Calculated properties

Task: estimate the WC result for Nb3WNi4Ge4 (space group Pm) (remark: doubtful: it includes the strain energy of another functional's geometry).
Answer: alloy formation enthalpy from the Pnma parent compounds NbNiGe and WNiGe -5.906 meV atom⁻¹

Q: What does WC give for Ge4 Nb1 Ni4 W3 (space group Pm) (remark: doubtful: it includes the strain energy of another functional's geometry)?
A: The alloy formation enthalpy from the Pnma parent compounds NbNiGe and WNiGe is -9.271 meV atom⁻¹.